Calculated properties

[r2SCAN] V5CrAl2 [I4/mmm]: plasma energy = 2.63 eV, RMS Fermi velocity = 2.42 ×10⁵ m/s, λ × ρ_0 = 18.7 ×10⁻¹⁶ Ω m², ħω_p,min = 1.60 eV, maximum plasma energy ħω_p = 3.01 eV, ρλ product along the best axis = 14.5 ×10⁻¹⁶ Ω m²
[r²SCAN+U+rVV10] K2CoBr2Cl4 [C2/m]: plasma energy = 1.27 eV, RMS Fermi velocity = 2.29 ×10⁵ m/s, λ × ρ_0 = 77.2 ×10⁻¹⁶ Ω m², ħω_p,min = 1.07 eV, maximum plasma energy ħω_p = 1.59 eV, ρλ product along the best axis = 52.2 ×10⁻¹⁶ Ω m²
[r2SCAN] Ca2CuAu3Al4 [P-4m2]: plasma energy = 5.11 eV, RMS Fermi velocity = 6.96 ×10⁵ m/s, λ × ρ_0 = 13.6 ×10⁻¹⁶ Ω m², ħω_p,min = 2.94 eV, maximum plasma energy ħω_p = 5.91 eV, ρλ product along the best axis = 10.2 ×10⁻¹⁶ Ω m²
[r2SCAN] Eu2SnO4 [Pbam]: plasma energy = 1.35 eV, RMS Fermi velocity = 1.29 ×10⁵ m/s, λ × ρ_0 = 92.6 ×10⁻¹⁶ Ω m², ħω_p,min = 1.12 eV, maximum plasma energy ħω_p = 1.63 eV, ρλ product along the best axis = 79.1 ×10⁻¹⁶ Ω m²
[r2SCAN] Zr4Pt [I4/mmm]: plasma energy = 4.15 eV, RMS Fermi velocity = 3.86 ×10⁵ m/s, λ × ρ_0 = 11.9 ×10⁻¹⁶ Ω m², ħω_p,min = 2.90 eV, maximum plasma energy ħω_p = 4.65 eV, ρλ product along the best axis = 9.71 ×10⁻¹⁶ Ω m²
[r²SCAN+rVV10] Ba2SnBiSb [Pmmn]: plasma energy = 2.92 eV, RMS Fermi velocity = 5.50 ×10⁵ m/s, λ × ρ_0 = 37.1 ×10⁻¹⁶ Ω m², ħω_p,min = 1.58 eV, maximum plasma energy ħω_p = 3.89 eV, ρλ product along the best axis = 28.0 ×10⁻¹⁶ Ω m²
[r2SCAN] LaY3In4 [Pmma]: plasma energy = 2.89 eV, RMS Fermi velocity = 4.33 ×10⁵ m/s, λ × ρ_0 = 30.5 ×10⁻¹⁶ Ω m², ħω_p,min = 2.74 eV, maximum plasma energy ħω_p = 3.11 eV, ρλ product along the best axis = 26.7 ×10⁻¹⁶ Ω m²
[r2SCAN] Th3CmO8 [R-3m]: plasma energy = 1.06 eV, RMS Fermi velocity = 2.07 ×10⁵ m/s, λ × ρ_0 = 95.9 ×10⁻¹⁶ Ω m², ħω_p,min = 0.02 eV, maximum plasma energy ħω_p = 1.29 eV, ρλ product along the best axis = 64.0 ×10⁻¹⁶ Ω m²
[r2SCAN] CuAu8Al2 [P-1]: plasma energy = 5.64 eV, RMS Fermi velocity = 8.93 ×10⁵ m/s, λ × ρ_0 = 14.6 ×10⁻¹⁶ Ω m², ħω_p,min = 5.27 eV, maximum plasma energy ħω_p = 6.01 eV, ρλ product along the best axis = 13.2 ×10⁻¹⁶ Ω m²
[r2SCAN] Mn2Zn6Ga [Fmmm]: plasma energy = 4.70 eV, RMS Fermi velocity = 5.69 ×10⁵ m/s, λ × ρ_0 = 13.6 ×10⁻¹⁶ Ω m², ħω_p,min = 4.30 eV, maximum plasma energy ħω_p = 5.20 eV, ρλ product along the best axis = 11.0 ×10⁻¹⁶ Ω m²
[r2SCAN] Mg4NiGa3 [Pmm2]: plasma energy = 5.49 eV, RMS Fermi velocity = 8.11 ×10⁵ m/s, λ × ρ_0 = 14.6 ×10⁻¹⁶ Ω m², ħω_p,min = 3.27 eV, maximum plasma energy ħω_p = 6.84 eV, ρλ product along the best axis = 10.8 ×10⁻¹⁶ Ω m²
[r2SCAN] PdCuAs [I4mm]: plasma energy = 6.74 eV, RMS Fermi velocity = 8.13 ×10⁵ m/s, λ × ρ_0 = 9.17 ×10⁻¹⁶ Ω m², ħω_p,min = 6.34 eV, maximum plasma energy ħω_p = 6.93 eV, ρλ product along the best axis = 8.84 ×10⁻¹⁶ Ω m²
[r2SCAN] Y2ScZr [P4mm]: plasma energy = 2.03 eV, RMS Fermi velocity = 1.85 ×10⁵ m/s, λ × ρ_0 = 23.8 ×10⁻¹⁶ Ω m², ħω_p,min = 1.92 eV, maximum plasma energy ħω_p = 2.08 eV, ρλ product along the best axis = 22.3 ×10⁻¹⁶ Ω m²
[r2SCAN] KCu4S3 [P4/mmm]: plasma energy = 2.19 eV, RMS Fermi velocity = 2.77 ×10⁵ m/s, λ × ρ_0 = 29.5 ×10⁻¹⁶ Ω m², ħω_p,min = 1.15 eV, maximum plasma energy ħω_p = 2.56 eV, ρλ product along the best axis = 21.7 ×10⁻¹⁶ Ω m²
[r2SCAN] Ba2Pt4In3Sb [P-4m2]: plasma energy = 3.75 eV, RMS Fermi velocity = 6.03 ×10⁵ m/s, λ × ρ_0 = 22.0 ×10⁻¹⁶ Ω m², ħω_p,min = 2.01 eV, maximum plasma energy ħω_p = 4.37 eV, ρλ product along the best axis = 16.3 ×10⁻¹⁶ Ω m²
[r2SCAN] Sr4PdSn [C2/c]: plasma energy = 2.03 eV, RMS Fermi velocity = 3.30 ×10⁵ m/s, λ × ρ_0 = 42.0 ×10⁻¹⁶ Ω m², ħω_p,min = 1.79 eV, maximum plasma energy ħω_p = 2.35 eV, ρλ product along the best axis = 34.5 ×10⁻¹⁶ Ω m²